BaPbTi2O6 (P4mm) by PBEsol → ΔE_f -2.81 eV atom⁻¹
PbMgSe2 (Cm) by LDA → ΔE_f -0.68 eV atom⁻¹
tantalum niobium vanadium oxide Ta2NbVO10 (Pm) by TPSS (remark: doubtful: it includes the strain energy of another functional's geometry) → ΔE_f -2.55 eV atom⁻¹
NbSiC2 (R3m) by PET-MAD-S 1.6 (machine-learned potential) → ΔE_f -0.02 eV atom⁻¹
Cd3F2Br4 (I4/mmm) by r2SCAN → ΔE_f -1.45 eV atom⁻¹
CsScCl4 (R-3m) by SevenNet-l3i5 (machine-learned potential) → ΔE_f -1.97 eV atom⁻¹
scandium indium gallium nitride Sc2In2GaN5 (Imm2) by LDA → ΔE_f -0.96 eV atom⁻¹
potassium molybdenum indium fluoride KMoIn2F6 (Fm-3m) by r2SCAN → ΔE_f -2.33 eV atom⁻¹
lanthanum titanium aluminum carbide La3Ti3Al2C2 (P4mm) by r²SCAN+D3(BJ) → ΔE_f -0.24 eV atom⁻¹
BaSrTiZrO6 (Pmmm) by PBEsol → ΔE_f -3.28 eV atom⁻¹
mercury magnesium sulfide HgMg3S4 (Cm) by SevenNet-0 (machine-learned potential) → ΔE_f -1.08 eV atom⁻¹
Sc4PtZn (C2/m) by LDA → ΔE_f -0.52 eV atom⁻¹
Lu2Ge2O5 (P-3m1) by PBEsol (remark: doubtful: it includes the strain energy of another functional's geometry) → ΔE_f -2.26 eV atom⁻¹
Sn4S4SeTe3 (Pm) by optB88-vdW (remark: doubtful: it includes the strain energy of another functional's geometry) → ΔE_f -0.16 eV atom⁻¹
Si2Bi3PO14 (P1) by PBE (remark: doubtful: it includes the strain energy of another functional's geometry) → ΔE_f -1.37 eV atom⁻¹
NaOsCa2O6 (Fm-3m) by rVV10 → ΔE_f -2.02 eV atom⁻¹
SiGe (P3m1) by RPBE (remark: doubtful: it includes the strain energy of another functional's geometry) → ΔE_f 0.04 eV atom⁻¹
strontium aluminum hafnium oxide SrAl2HfO6 (P4/mmm) by RPBE (remark: doubtful: it includes the strain energy of another functional's geometry) → ΔE_f -2.61 eV atom⁻¹
ruthenium cobalt nickel silicide RuCo2NiSi8 (R3m) by MACE-MPA-0 (machine-learned potential) → ΔE_f -0.41 eV atom⁻¹
platinum titanium silicide PtTiSi (F-43m) by r2SCAN → ΔE_f -0.67 eV atom⁻¹
molybdenum aluminum selenide Mo4AlSe8 (R3m) by SCAN (remark: doubtful: it includes the strain energy of another functional's geometry) → ΔE_f -0.69 eV atom⁻¹
Ba4Se3S5 (P1) by r2SCAN → ΔE_f -1.66 eV atom⁻¹
Cu2Ga2S3Se (C2), C2-type order, 42% pairs of dissimilar atoms by PBEsol → ΔE_f -0.57 eV atom⁻¹
GeSe2 (P63/mmc) by r2SCAN (remark: doubtful: it includes the strain energy of another functional's geometry) → ΔE_f 0.12 eV atom⁻¹ [observed: GeSe2 (phase not stated): formation enthalpy -93.2 kJ/mol (298.15 K)]
zirconium nickel hydride ZrNiH2 (Cmmm) by PBEsol → ΔE_f -0.44 eV atom⁻¹
tantalum tin sulfide TaSnS4, 2D slab by PET-OMat-S (machine-learned potential) → ΔE_f -0.69 eV atom⁻¹
TiTaSe2Te2 (P-6m2) by rev-vdW-DF2 → ΔE_f -0.68 eV atom⁻¹
PtNi3TiSi (P3m1) by PBE (remark: doubtful: it includes the strain energy of another functional's geometry) → ΔE_f -0.44 eV atom⁻¹
barium strontium ruthenium oxide BaSrRu2O6 (Amm2) by PW91 (remark: doubtful: it includes the strain energy of another functional's geometry) → ΔE_f -1.73 eV atom⁻¹
tungsten niobium carbide WNbC2 (R-3m) by r2SCAN (remark: doubtful: it includes the strain energy of another functional's geometry) → ΔE_f -0.25 eV atom⁻¹
K2FeS2O6 (C2/m) by PBE+U → ΔE_f -1.92 eV atom⁻¹
zirconium platinum sulfide ZrPtS4 (C2/m) by PBE+D3(BJ) → ΔE_f -0.95 eV atom⁻¹